DFT results

Heusler ScPd2Sn (110) (space group No. 225), 9.2 Å thick layer by r²SCAN+SOC => density of states within about 0.2 eV of the Fermi level 0.611 states/eV per atom
NbGe2 (space group P3212), W substituting for Nb, 1 in 9 by GGA-PBEsol => substitution energy 1.38 eV
LuCuAs2 (100) (space group No. 129), 7.6 Å thick layer by r²SCAN+SOC => work function 4.18 eV
Sn4GeTe5 (11-20) (space group No. 166), 6.6 Å thick layer by r²SCAN (remark: doubtful: the cells may differ in a second way, such as a distortion that only some of them made, so their differences needn't come from the stated change) => electron affinity 4.34 eV
InAlBSb3 (space group No. 44) by PET-MAD-S 1.6 (machine-learned potential) => volume 26.9 Å³/atom
Ba2CN2I2 (space group C2/m) by HISS => mean electron effective mass 0.74 m_e
Pd6Au3In2Sb (001) (space group No. 71), 12.9 Å thick layer by r²SCAN => mean distance to the nearest neighbour 2.740 Å, distance between the film's outermost nuclei 11.12 Å, shortest distance between two atoms 2.646 Å
CoTeO3 (001) (space group No. 62), 10.5 Å thick layer by r²SCAN+rVV10 (remark: not the ground state) => electron affinity 3.74 eV
IrRh8 (space group I4/mmm), neutral Ir-on-Rh antisite (next to 2 Ir and 10 Rh), 27-atom cell, Ir-rich by r²SCAN => formation energy -0.06 eV
MgFeF4 (space group C2/c), Cl substituting for F (next to 1 Fe and 2 Mg), 1 in 16 by GGA-PBEsol => substitution energy 2.63 eV
Hf5Pt3 (space group P63/mcm), neutral Hf-on-Pt antisite, 32-atom cell, Pt-rich by HSE (remark: doubtful: it includes the strain energy of another functional's geometry) => formation energy 5.74 eV
LiFeSiO4 (space group Pc), neutral O vacancy (site 3 of 4), 28-atom cell by r²SCAN (remark: doubtful) => net spin moment of the cell 20 μB
TaCoCuAl (space group No. 99) by DFT-LDA => density of states within about 0.2 eV of the Fermi level 0.616 states/eV per atom, mean Fermi velocity 3.659 10⁵ m/s
BaBiSe3 (space group No. 2), neutral Ba self-interstitial, 30-atom supercell by r²SCAN => largest shift of a host atom 1.447 Å
Rb5H3Cl2 (010) (space group No. 12), 6.5 Å thick layer by HSE (remark: doubtful: the cells may differ in a second way, such as a distortion that only some of them made, so their differences needn't come from the stated change) => computed smallest direct gap 3.414 eV
VPtSe4, P-on-Se substitution (site 3 of 4) in a sheet, doped with 12.5% phosphorus by PBEsol+SOC => ionization energy 4.88 eV
Ti3MoPt (space group No. 63) by GGA-PBEsol => bulk modulus 186 GPa
Pb5SSe3Te (010) (space group No. 8), 8.7 Å thick layer by DFT-LDA (remark: doubtful: it includes the strain energy of another functional's geometry) => surface energy 0.44 J/m2
CaAl4 (100) (space group No. 139), 6.4 Å thick layer by GGA-PBEsol => surface energy 0.96 J/m2
Ti6Ga2P (space group No. 189), Hf-on-Ti substitution (12-fold site), 1-in-18 replacement by r²SCAN+rVV10 => density of states within about 0.4 eV of the Fermi level 0.853 states/eV per atom
CdPbSn2Be2Se6 (space group Pm) by GGA-PBEsol => volume 25.4 Å³/atom
Si2GeSn (space group No. 25), As-on-Sn substitution (next to 2 Ge and 2 Sn), 1-in-8 replacement by r²SCAN+SOC (remark: doubtful: it includes the strain energy of another functional's geometry) => substitution energy 0.01 eV
Ti4MnSe8 (001) (space group No. 216), 5.2 Å thick layer by GGA-PBEsol => surface energy 0.36 J/m2
SnS, sheet by GGA-PBEsol => electron affinity 3.20 eV